First-principles data

| crystal | space group | system | method | result |
|---|---|---|---|---|
| Ni3TeO6 | Ia-3 | - | r²SCAN | compression modulus 167 GPa |
| TlIn3S3 | Pnnm | temperature: 600, bands: hse06, carriers: electrons, doping: 19 | AMSET without the carriers' screening of phonons (r2SCAN's bands fitted to HSE06's, with spin-orbit coupling) | Seebeck coefficient calculated with AMSET at 600 K and an electron concentration of 10¹⁹ cm⁻³ -247 μV K⁻¹; n-type PF_max at 600 K calculated with AMSET 10.5 μW/(cm K²); maximum n-type power factor along the best axis at 600 K (AMSET) 11.1 μW/(cm K²); best-to-worst-axis S²σ ratio at 600 K from AMSET, at the electron concentration that maximizes the best-axis S²σ 1.1; zT_max (n-type, 600 K, assumed κ_lat) 0.34 |
| Tc2MoHf | #225 | - | phonons alone in r2SCAN, at 300 K | electron MFP at 300 K from r²SCAN 19.9 nm |
| Al3Ga3Os5Ru4Si9 | #2 | - | PBEsol | ΔHf -0.55 eV atom⁻¹ |
| Hf5Ge3B | #193 | - | r²SCAN | average volume per atom 17.2 A^3/atom |
| Al4Mg | #139 | - | r²SCAN | shear modulus 36 GPa; elastic modulus 93 GPa |
| Ti4Hg3BaO12 | #204 | - | r2SCANh | ion-clamped dielectric constant 6.69; frequency of the lowest Γ-point optical mode -149 cm⁻¹; wavenumber of the highest vibrational mode at the Brillouin zone center with TO–LO splitting 727 cm⁻¹ |
| zinc-blende yttrium nitride | - | wavelength: 266, thickness: 1000, diameter: 30, bias: 2, gap: HSE06, bands: semilocal | a photodiode's simulation (drift-diffusion, with HSE06's gap and AMSET on r2SCAN's bands) | PD bandwidth 8.69 GHz; quantum efficiency at a wavelength of 266 nm 100 %; η × f_3dB 8.69 GHz; photocurrent density at saturation 844.6 A/cm² |
| LiCaTiTaO6 | P42/n | - | r²SCAN | mass per unit volume 5.69 g cm⁻³; E_coh 6.51 eV atom⁻¹ |
| K3AlCH2Se2 | #61 | temperature: 300 | Boltzmann equation in PET-MAD, on a structure that the potential relaxed and DFT didn't | mean ratio of phonon linewidth to phonon frequency at 300 K from the Boltzmann equation with MLIP force constants 9.19 % |
| NaW3Te3 | P63/m | - | r2SCAN+rVV10 | ΔHf -0.28 eV atom⁻¹ |
| MoBO3 | R-3c | - | HSE06 | theoretical band-gap energy 3.09 eV |